At the r²SCAN level, a Se interstitial defect in ZrNb₅C₄ (#12) shows an interstitial selenium binding energy of -1.15 eV, a partial atomic volume of a single added Se atom of 16.2 Å^3 and a Δμ_tot of the cell upon incorporation of a single Se atom of 0.00 μ_B.
According to r²SCAN, interstitial Se in La2ZnO4 (Pnma) has an interstitial selenium binding energy of -1.08 eV, a partial atomic volume of a single added Se atom of 12.3 Å^3 and a Δμ_tot of the cell upon incorporation of a single Se atom of 0.00 μ_B.
According to r2SCAN+rVV10, a Se interstitial defect in Ge₂AsTe₆ (#15) (remark: with one Te atom pushed out of its site, with the framework broken) has an interstitial selenium binding energy of -0.21 eV.
According to r²SCAN, interstitial Se in Ti3Se (Cmcm) has an interstitial selenium binding energy of 0.06 eV, a partial atomic volume of a single added Se atom of 22.5 Å^3 and a Δμ_tot of the cell upon incorporation of a single Se atom of 0.00 μ_B.